Pt (Fm-3m) (in tension along [111], other stresses relaxed) was studied in RPBE (remark: not checked against measurements; sensitive to the electronic smearing; in r2SCAN an instability sets in before the peak), where its critical engineering strain ε_c at peak tensile stress equals 22.5 %.
P (Cmce) (black-phosphorus-type structure, axes a < c < b, in tension along [001], other stresses relaxed) was studied in r2SCAN+rVV10 (remark: not checked against measurements), where its critical engineering strain ε_c at peak tensile stress equals 27.5 %.
Within r²SCAN, CoSi2 (Fm-3m) (fluorite-type structure, in tension along [211], other stresses relaxed) (remark: not checked against measurements; in r2SCAN an instability sets in before the peak) is found to have a critical engineering strain ε_c at peak tensile stress of 25 %.
RhAl (Pm-3m) (in tension along [111], other stresses relaxed) was studied in RPBE (remark: not checked against measurements; in r2SCAN an instability sets in before the peak), where its critical engineering strain ε_c at peak tensile stress equals 25 %.